DFT results

We ran r2SCAN, for the best-conducting or the mean polarisation on CuPd2Sn (P4/mmm, tetragonal) (remark: above a zero of ε1 at 3.59 eV that is too damped to count) and found that its energy of the first plasmon for the polarisation of highest conductivity or averaged over polarisations is 14.82 eV. We ran r2SCAN, for the best-conducting or the mean polarisation on BiO2Y2 (I4/mmm, tetragonal) and found that its energy of the first plasmon for the polarisation of highest conductivity or averaged over polarisations is 2.32 eV.